Simulation summary

When a C atom (in C2H5Al; bonded to 2 H, C and Al) of the adsorbed product of the step O-H* + O-AlEt2* → (O)2AlEt* + C2H6 (earlier: AlEt3 monomer binds at O-H and loses Et as C2H6) on a-SiO2 (4.1 OH/nm²) (coverage 0.69 per nm²) is calculated with r2SCAN ΔSCF on r2SCAN+rVV10 geometries (remark: its lab check passed, but had no case like this; one small patch, and a learned potential made the glass; the surface is metastable, as it has a lower form; the product may have lower forms), the C 1s core ionization energy (relative to the vacuum level of the surface with no adsorbate, calibrated using one experimental peak) is 290.07 eV.